DFT results

ordered Mg$_{0.25}$Zn$_{0.75}$Se (P$\bar{4}$3m), Pd interstitial defect (Pd$_\text{i}$), ordered alloy / r2SCAN with HSE06 band edges (remark: a lower state may be missing; less sure for a partly filled d or f shell; the host's gap may be too narrow) / (+/0) CTL above the VBM 0.83 eV / (+/0) CTL below the CBM 1.81 eV
Nb3 cluster adsorbed on clean InP(110), most stable structure found, including reactions with the surface / rev-vdW-DF2 (remark: the same calculation in r2SCAN+rVV10 missed its lab check; an atom lies within the surface; it reacts with the surface, and a lower structure may well be missing) / energy per metal atom referenced to the bulk phase of the metal 0.57 eV
unmodified HfO$_2$(001) in the monoclinic phase, ordered monolayer of the carboxylic acid C12H24O3 (R-COOH → RCOO* + H*, R = 11-hydroxyundecyl, H* on a surface anion), 3.79 molecules/nm², 1 per cell / r2SCAN+rVV10 on rev-vdW-DF2 geometries (remark: this kind of calculation missed its lab check; such changes were mostly too negative; the surface may rebuild to a lower form; includes a rearrangement of the surface) / change in work function after coating, taken as the vacuum-level step with band bending neglected -1.87 eV
the aqueous reaction HF + Ge(GeH3)3(OGeH3) → GeF(GeH3)3 + GeH3(OH), undissociated molecules at 1 mol/L in pure water, no explicit solvent / ωB97M-V/C-PCM//B3LYP-D4 (remark: checked against only a few measurements) / reaction free energy at 25 °C -31.6 kJ mol⁻¹
a single Au adatom on Al(111) under 1.5% of biaxial tension / transition-state theory on PBEsol with r2SCAN+rVV10's prefactor (remark: not checked against measurements) / single-path hopping rate in the most favorable direction at 25 °C 5e+10 s⁻¹
single cobalt adatom on Ru(0001) whose surface layer is a quarter Mg / transition-state theory on RPBE with PBEsol's prefactor (remark: not checked against measurements; the added element's arrangement is assumed; the prefactor is assumed, and may be tenfold off) / atomic exchange rate per path, adatom with surface atom, at 25 °C 1e-15 s⁻¹ / atomic exchange rate per path, adatom with surface atom, at 100 °C 3.8e-10 s⁻¹ / atomic exchange rate per path, adatom with surface atom, at 250 °C 0.00086 s⁻¹ / atomic exchange rate per path, adatom with surface atom, at 400 °C 2.9 s⁻¹
the gas-phase silylation V(N(CH3)2)4 + SiH4 → V(N(CH3)2)3(SiH3) + HN(CH3)2 / transition-state theory with Eckart tunneling on r2SCAN-D4//ωB97X-D3(BJ) (remark: not checked against measurements) / log10 of the high-pressure-limit rate constant (cm³ molecule⁻¹ s⁻¹) at 100 °C -29.7 / log10 of the high-pressure-limit rate constant (cm³ molecule⁻¹ s⁻¹) at 200 °C -25.9 / log10 of the high-pressure-limit rate constant (cm³ molecule⁻¹ s⁻¹) at 300 °C -23.4 / log10 of the high-pressure-limit rate constant (cm³ molecule⁻¹ s⁻¹) at 400 °C -21.6
interstitial O near the interfaces of SiO$_2$ on 4H-SiC(0001) and (000-1), 2.2 Å into the 4H-SiC from interface 2, the C face, (000-1), of 4H-SiC against SiO2, bonded to 3 Si at charge +2, bonded to 1 C + 2 Si at charge -2 / r2SCAN meta-GGA (remark: one site in one model; a metastable level in HSE06; involves a charge that breaks a bond of the interface's own; the same calculation in HSE06 missed its lab check) / ε(0/-1) − E$_{VBM}$, 4H-SiC 2.34 eV / ε(-1/-2) − E$_{VBM}$, 4H-SiC 2.58 eV
N dangling bond bonded to two Si, close to the interface of Si$_3$N$_4$ on polar Al$_{0.25}$Ga$_{0.75}$N faces, 4.6 Å from the N-face Al$_{0.25}$Ga$_{0.75}$N (000$\bar{1}$) interface (interface 2) into the amorphous Si$_3$N$_4$ / HSE06 hybrid DFT (remark: one site in one model; the defect moves or rebonds away from this site; this method missed its lab check) / (+1/0) charge transition level above the VBM of Al$_{0.25}$Ga$_{0.75}$N 1.10 eV
aluminum nitride (AlN), complex formed by a Mg dopant on an Al site and a H interstitial defect (Mg$_\text{Al}$–H$_\text{i}$), charge -1, spin 1/2, about Cs symmetry, nucleus: Mg with 4 N at 2.02 to 2.05 Å, part of the defect, 2.32 Å from the atom with the most spin / HSE06 hybrid DFT (remark: this charge is never the stable one; the isotropic part lacks core polarization) / ²⁵Mg isotropic hyperfine coupling constant -0.19 MHz / anisotropic ²⁵Mg hyperfine coupling constant b (A∥ = a + 2b) -0.18 MHz
clean wurtzite ZnO(10$\bar{1}$0), surface Zn atom (bonded to 3 O, and to Cl of the adsorbate; level with the adsorbate-free surface's top heavy atom; Zn-O 1.89 to 2.00 Å, Zn-adsorbate Cl 2.46 Å) beside reacted HCl (split into Cl (on Zn) and H (on O)), adsorbed at an areal density of 0.75/nm² / HSE06 ΔSCF on r2SCAN+rVV10 geometries (remark: its lab check passed, but had no case like this; its calibration, in a metal, may not carry over; other products may be lower) / Zn 2p3/2 core ionization energy (relative to the vacuum level of the surface with no adsorbate, calibrated using one experimental peak) 1026.53 eV
the reaction Al(CH3)* → Al* + CH3* on Al-terminated Al3Ti(110) precovered with 5.7 Al(CH3) per nm², 1.4 nm² cell / RPBE//rev-vdW-DF2 (remark: the layer has a lower arrangement that the search missed; the barrier may be too high, as the path starts above the reactants' lowest state; the saddle has no imaginary mode on a rigid slab; the search may have missed a lower arrangement of the layer) / E$_a$ from the adsorbed reactant 0.66 eV / transition-state energy relative to that on the clean surface, both referenced to the gas phase 0.04 eV